DFT results

amorphous HfO2 with 6.7 OH per nm², then modified (OH replaced by F: 0.8 per nm²), recoil ejection of F from the surface, kick along the outward normal to the F atom, which has 1 F-Hf bond to the surface and is outermost, 1.19 nm² cell at 0 K | HSE06 on r2SCAN geometries (remark: not checked against measurements; a learned potential made the glass) | single-point removal energy of neutral F with no geometry optimization: 7.21 eV
gas-phase reaction TiI4 + SiH4 → TiHI3 + SiH3I | PBE0-D3(BJ) (remark: not checked against measurements) | ΔrH(298 K): 100.8 kJ mol⁻¹ | entropy of reaction at 298 K and 1 bar: 42 J/(mol K)